DFT results

Calculations on Pd₅Bi₂ (space group Cccm) with r2SCAN meta-GGA yield a field gradient Vzz (Bi) of -15.2 ×10²¹ V/m², a field gradient's asymmetry (Bi) of 0.02, a quadrupole coupling size (Bi) of 155 MHz and a highest NQR line (Bi) of 25.9 MHz.
With r2SCAN meta-GGA, we obtain for MnRh₄AuGa₂ (space group P4/mmm) a field gradient Vzz (Mn) of -0.32 ×10²¹ V/m², a field gradient's asymmetry (Mn) of 0.00, a quadrupole coupling size (Mn) of 2.55 MHz, a highest NQR line (Mn) of 0.766 MHz, a field gradient Vzz (Rh) of -2.36 ×10²¹ V/m² and a field gradient's asymmetry (Rh) of 0.49.
With r²SCAN+rVV10, we obtain for cubic double perovskite Cs₂AgInBr₆ a field gradient Vzz (Cs) of 0.00 ×10²¹ V/m², a field gradient Vzz (Ag) of 0.00 ×10²¹ V/m², a field gradient Vzz (In) of 0.00 ×10²¹ V/m², a field gradient Vzz (Br) of 31.2 ×10²¹ V/m², a field gradient's asymmetry (Br) of 0.00 and a quadrupole coupling size (Br) of 233 MHz.
With r2SCAN meta-GGA, we obtain for SrCaRh (space group Cmce) a field gradient Vzz (Sr) of -3.41 ×10²¹ V/m², a field gradient's asymmetry (Sr) of 0.86, a quadrupole coupling size (Sr) of 25.1 MHz, a highest NQR line (Sr) of 3.93 MHz, a field gradient Vzz (Ca) of -4.54 ×10²¹ V/m² and a field gradient's asymmetry (Ca) of 0.36.
Calculations on Ti2PtAs2 (space group P63/mmc) with r2SCAN meta-GGA yield a field gradient Vzz (Ti) of -0.56 ×10²¹ V/m², a field gradient's asymmetry (Ti) of 0.00, a quadrupole coupling size (Ti) of 3.37 MHz and a highest NQR line (Ti) of 0.722 MHz.
With r²SCAN+rVV10, we obtain for La₄GeP₂S (space group P2/m) a field gradient Vzz (Ge) of 2.40 ×10²¹ V/m², a field gradient's asymmetry (Ge) of 0.59, a quadrupole coupling size (Ge) of 11.4 MHz, a highest NQR line (Ge) of 1.84 MHz, a field gradient Vzz (S) of -1.02 ×10²¹ V/m² and a field gradient's asymmetry (S) of 0.22.
With r2SCAN meta-GGA, we obtain for CuIrS₂ (space group P2/m) a field gradient Vzz (Cu) of 7.34 ×10²¹ V/m², a field gradient's asymmetry (Cu) of 0.68, a quadrupole coupling size (Cu) of 39.0 MHz and a highest NQR line (Cu) of 21.0 MHz.
With r2SCAN meta-GGA, we obtain for MnCoAl₁₂ (space group Amm2) a field gradient Vzz (Mn) of -1.41 ×10²¹ V/m², a field gradient's asymmetry (Mn) of 0.77, a quadrupole coupling size (Mn) of 11.2 MHz, a highest NQR line (Mn) of 3.09 MHz, a field gradient Vzz (Co) of 1.53 ×10²¹ V/m² and a field gradient's asymmetry (Co) of 0.91.
Calculations on SrNi₂ (space group C2/m) with r2SCAN meta-GGA yield a field gradient Vzz (Sr) of -8.91 ×10²¹ V/m², a field gradient's asymmetry (Sr) of 0.70, a quadrupole coupling size (Sr) of 65.7 MHz and a highest NQR line (Sr) of 10.5 MHz.
Calculations on BaIr₂SnSb (space group P2₁/m) with r2SCAN meta-GGA yield a field gradient Vzz (Sb) of 9.00 ×10²¹ V/m², a field gradient's asymmetry (Sb) of 0.28, a quadrupole coupling size (Sb) of 118 MHz and a highest NQR line (Sb) of 34.9 MHz.
With r2SCAN meta-GGA, we obtain for MgHgPtO₄ (space group Imma) a field gradient Vzz (Mg) of 1.94 ×10²¹ V/m², a field gradient's asymmetry (Mg) of 0.78, a quadrupole coupling size (Mg) of 9.36 MHz and a highest NQR line (Mg) of 2.57 MHz.
Calculations on Sc₂Ti₄Sn₃N₃ (space group C2/c) with r2SCAN meta-GGA yield a field gradient Vzz (Sc) of 1.14 ×10²¹ V/m², a field gradient's asymmetry (Sc) of 0.24, a quadrupole coupling size (Sc) of 6.05 MHz and a highest NQR line (Sc) of 1.29 MHz.
With r2SCAN meta-GGA, we obtain for SrCu₂InS₄ (space group I-42m) a field gradient Vzz (Sr) of -1.00 ×10²¹ V/m², a field gradient's asymmetry (Sr) of 0.00, a quadrupole coupling size (Sr) of 7.38 MHz, a highest NQR line (Sr) of 1.23 MHz, a field gradient Vzz (Cu) of 2.92 ×10²¹ V/m² and a field gradient's asymmetry (Cu) of 0.00.
With r²SCAN+rVV10, we obtain for Ag3SnCl8 (space group C222) a field gradient Vzz (Sn) of 4.18 ×10²¹ V/m² and a field gradient's asymmetry (Sn) of 0.20.
Calculations on BaAuGa₂ (space group Cmcm) with r2SCAN meta-GGA yield a field gradient Vzz (Ba) of 13.2 ×10²¹ V/m², a field gradient's asymmetry (Ba) of 0.56, a quadrupole coupling size (Ba) of 75.6 MHz, a highest NQR line (Ba) of 39.7 MHz, a field gradient Vzz (Ga) of 4.45 ×10²¹ V/m² and a field gradient's asymmetry (Ga) of 0.29.
With r2SCAN meta-GGA, we obtain for BaCuAsS₃ (space group Pbam) a field gradient Vzz (Cu) of 2.03 ×10²¹ V/m², a field gradient's asymmetry (Cu) of 0.42, a quadrupole coupling size (Cu) of 10.8 MHz and a highest NQR line (Cu) of 5.56 MHz.